Simulation summary

excess sulfur atom in a-TiSi, in one cell, at the highest saddle of the easiest endless path, with nearby atoms Si 2.20, Ti 2.25, Ti 2.32, Ti 2.33 Å away, without zero-point energy by RPBE on rescaled r²SCAN geometries (remark: not checked against measurements; a site's energy may be too low, if the glass itself settled; a most stable site has a host atom moved to another place, and a lower one may have been missed; one hop may have a higher saddle; an unconverged hop may be higher; for H in metallic glasses such barriers are mostly above the measured ones; a learned potential made the glass) => diffusion barrier 2.50 eV
an extra Cl atom in amorphous Ru70Ta30, in one cell, at the highest saddle of the easiest endless path, with nearby atoms Ru 2.22, Ta 2.30, Ta 2.42, Ru 2.44, Ru 2.61, Ta 2.77, Ta 2.79 Å away, without zero-point energy by RPBE on rescaled r²SCAN geometries (remark: not checked against measurements; a most stable site has a host atom moved to another place, and a lower one may have been missed; for H in metallic glasses such barriers are mostly above the measured ones; a learned potential made the glass) => diffusion barrier 1.59 eV
excess argon atom in a-TiSi, in one cell, at the highest saddle of the easiest endless path, with nearby atoms Ti 2.31, Ti 2.33, Ti 2.38, Ti 2.52, Ti 2.92 Å away, without zero-point energy by PBEsol on rescaled r²SCAN geometries (remark: not checked against measurements; a most stable site has a host atom moved to another place, and a lower one may have been missed; for H in metallic glasses such barriers are mostly above the measured ones; a learned potential made the glass) => diffusion barrier 3.00 eV